Simulation summary

Q: What does r2SCAN+U give for triclinic Mn3O5F (P-1)?
A: The site moments (F) is 0.03 μB.

Q: What does r²SCAN give for monoclinic KPu(AsO4)2 (C2/m)?
A: The site moments (Pu) is 2.79 μB.

Task: estimate the r2SCAN+U result for monoclinic CuCd(SeO3)2 (P21/c).
Answer: site moments (Cu) 0.71 μB

Q: What does r²SCAN give for tetragonal LaCeCd2As2O2 (P4mm)?
A: The site moments (Ce) is 0.90 μB.

Task: estimate the r²SCAN result for CuMgGeO4 (Imma).
Answer: site moments (Cu) 0.68 μB

Q: What does r²SCAN give for Ni3MoTe4 (P-43m)?
A: The site moments (Ni) is 0.37 μB, the site moments (Mo) is 0.14 μB and the site moments (Te) is 0.03 μB.

Task: estimate the r2SCAN+U result for rhombohedral indium gallium neptunium iodide (InGa2NpI6) (R3).
Answer: site moments (Np) 3.86 μB

Q: What does r2SCAN+rVV10 give for cubic rubidium lithium neptunium chloride (Rb2LiNpCl6) (Fm-3m)?
A: The site moments (Np) is 3.64 μB.

Q: What does r2SCAN+rVV10 give for UOICl (R3m)?
A: The site moments (U) is 1.60 μB and the site moments (O) is -0.05 μB.

Task: estimate the r2SCAN+U result for LuTiF6 (Immm).
Answer: site moments (Ti) 0.73 μB

Task: estimate the r2SCAN+rVV10 result for monoclinic C4H18Cl3GdN6O8 (C2/c).
Answer: site moments (Gd) 6.89 μB

Task: estimate the r²SCAN result for cubic cesium barium neptunium oxide (Cs2BaNpO6) (Fm-3m).
Answer: site moments (Np) 0.04 μB and site moments (O) 0.14 μB

Q: What does r²SCAN give for orthorhombic La5MnPb3 intermetallic (Pbcm)?
A: The site moments (Mn) is 4.35 μB.

Q: What does r2SCAN+rVV10 give for C14H18CoN12O8 (P-1)?
A: The site moments (Co) is 2.61 μB.

Task: estimate the r²SCAN result for V2CoRh3 (Cmmm).
Answer: site moments (V) 1.03 μB and site moments (Co) -1.73 μB

Task: estimate the r2SCAN+rVV10 result for Cs3ScPu2Se6 (C2/m).
Answer: site moments (Pu) 4.82 μB